DFT results

compound  case  method  remark  result
α-cristobalite SiO₂(101) surface with 2.4 OSi(CH3)3 and 2.4 OH groups per nm²  C atom (in a molecule with no bond to the surface; bonded to H, O and C) of intact adsorbed benzaldehyde, coverage 0.61 per nm²  r2SCAN ΔSCF on r2SCAN+rVV10 geometries  not checked against measurements; one of several forms of this termination; at best metastable, as a reacted form is lower  initial-state part of the C 1s shift (relative to C bonded to H, O and C in gaseous benzaldehyde) 0.42 eV
hydroxylated monoclinic HfO2(001), with 7.6 bridging OH per nm²  surface Hf atom (bonded to 6 O, and to As of the adsorbate; 1.1 Å below the adsorbate-free surface's top heavy atom) beside intact adsorbed AsH3, coverage 0.95 per nm²  r2SCAN on r2SCAN+rVV10 geometries  -  Bader charge of Hf (ground state) 2.60 e; Bader charge of Hf (with the core hole, counting its charge) 2.72 e